{"formula": "reaction RuO(Cp)* → Ru(Cp)* + O* on Ru(10-15)", "xc": "harmonic transition-state theory on optB88-vdW//rev-vdW-DF2", "remark": "the same calculation in rev-vdW-DF2 missed its lab check on barriers", "lg(k_fwd/s⁻¹) at 200 °C": 11.6, "lg(k_fwd/s⁻¹) at 300 °C": 11.8, "lg(k_fwd/s⁻¹) at 400 °C": 11.9, "log10 k_b (s⁻¹ per site, unit coverages) at 300 °C": 5.3}